First-principles data

DFT-r2SCAN predicts that PtAuGa₂ [C2/m, #12] has an imaginary part of the interband dielectric function at 3 eV of 10 and an imaginary part of the interband dielectric function at 5 eV of 7.4.

DFT-r2SCAN predicts that HfAgAuIn [F-43m] has an imaginary part of the interband dielectric function at 0.5 eV of 6.7, an imaginary part of the interband dielectric function at 0.75 eV of 14, an imaginary part of the interband dielectric function at 1 eV of 14, an imaginary part of the interband dielectric function at 1.25 eV of 18, an imaginary part of the interband dielectric function at 1.5 eV of 22 and an imaginary part of the interband dielectric function at 2 eV of 22.

r²SCAN+rVV10 gives La₅GeBi₄ [I4/m, #87] an imaginary part of the interband dielectric function at 0.5 eV of 16, an imaginary part of the interband dielectric function at 0.75 eV of 14, an imaginary part of the interband dielectric function at 1 eV of 12, an imaginary part of the interband dielectric function at 1.25 eV of 11, an imaginary part of the interband dielectric function at 1.5 eV of 9.1 and an imaginary part of the interband dielectric function at 2 eV of 8.7.

DFT-r2SCAN predicts that HfIr2Al3 [Pmc21] has an imaginary part of the interband dielectric function at 3 eV of 16 and an imaginary part of the interband dielectric function at 5 eV of 12.

DFT-r2SCAN predicts that La₄Mg₃Zn [P4/mmm, #123] has an imaginary part of the interband dielectric function at 3 eV of 8.8 and an imaginary part of the interband dielectric function at 5 eV of 5.2.

DFT-r2SCAN gives Ba₂Ca₂Zn [I4/mmm, #139] an imaginary part of the interband dielectric function at 3 eV of 3.5 and an imaginary part of the interband dielectric function at 5 eV of 3.5.

DFT-r2SCAN predicts that Ag2Zn4Al [R-3m] has an imaginary part of the interband dielectric function at 3 eV of 7.7 and an imaginary part of the interband dielectric function at 5 eV of 2.1.

DFT-r2SCAN gives LaPt₂GaAl [I4̄m2, #119] an imaginary part of the interband dielectric function at 3 eV of 11 and an imaginary part of the interband dielectric function at 5 eV of 7.1.

DFT-r2SCAN predicts that Sr₃Mg₂Al₇ [R3̄m, #166] has an imaginary part of the interband dielectric function at 3 eV of 13 and an imaginary part of the interband dielectric function at 5 eV of 3.4.

DFT-r2SCAN gives RhCuZn₄ [Cmcm, #63] an imaginary part of the interband dielectric function at 3 eV of 12 and an imaginary part of the interband dielectric function at 5 eV of 7.9.

r²SCAN+rVV10 gives Y₃Se₄ [I4/mmm, #139] an imaginary part of the interband dielectric function at 0.5 eV of 0.59, an imaginary part of the interband dielectric function at 0.75 eV of 0.21, an imaginary part of the interband dielectric function at 1 eV of 0.09, an imaginary part of the interband dielectric function at 1.25 eV of 0.05, an imaginary part of the interband dielectric function at 1.5 eV of 0.09 and an imaginary part of the interband dielectric function at 2 eV of 1.2.

DFT-r2SCAN gives Sr₂CaAl [P4/mmm, #123] an imaginary part of the interband dielectric function at 3 eV of 5.0 and an imaginary part of the interband dielectric function at 5 eV of 3.1.

DFT-r2SCAN gives Zr₅Cu₄Al [P4/mmm, #123] an imaginary part of the interband dielectric function at 3 eV of 11 and an imaginary part of the interband dielectric function at 5 eV of 9.8.

DFT-r2SCAN gives La₂Ag₃Ga [Pmm2, #25] an imaginary part of the interband dielectric function at 0.5 eV of 79, an imaginary part of the interband dielectric function at 0.75 eV of 54, an imaginary part of the interband dielectric function at 1 eV of 41, an imaginary part of the interband dielectric function at 1.25 eV of 25, an imaginary part of the interband dielectric function at 1.5 eV of 20 and an imaginary part of the interband dielectric function at 2 eV of 15.

DFT-r2SCAN predicts that Ti₂Ta₄W₃ [P3̄m1, #164] has an imaginary part of the interband dielectric function at 0.5 eV of 145, an imaginary part of the interband dielectric function at 0.75 eV of 87, an imaginary part of the interband dielectric function at 1 eV of 35, an imaginary part of the interband dielectric function at 1.25 eV of 17, an imaginary part of the interband dielectric function at 1.5 eV of 12 and an imaginary part of the interband dielectric function at 2 eV of 15.

DFT-r2SCAN predicts that Ca2PdSn3 [Cm] has an imaginary part of the interband dielectric function at 0.5 eV of 38, an imaginary part of the interband dielectric function at 0.75 eV of 40, an imaginary part of the interband dielectric function at 1 eV of 33, an imaginary part of the interband dielectric function at 1.25 eV of 27, an imaginary part of the interband dielectric function at 1.5 eV of 22 and an imaginary part of the interband dielectric function at 2 eV of 23.